| formula | space group | case | method | result |
|---|---|---|---|---|
| Zr5NbC5 | C2/m | - | MACE-MPA-0 (machine-learned potential) | volume 13.9 Å³ per atom |
| UIrSi3(1 0 0) slab | I4mm | 4.1 Å film | PBEsol+D3(BJ) | work function 4.52 eV |
| ScIn3GaN5 | R3m | Al-on-In substitution (site 1 of 3), 1 in 9 | HSE06 | computed widest gap near the Fermi level 1.645 eV; computed gap between filled and empty levels 1.645 eV |
| In5Al3PSb7 | Pm | Sn substituting for Sb (site 4 of 7), 1 in 14 | r²SCAN | substitution energy 1.03 eV |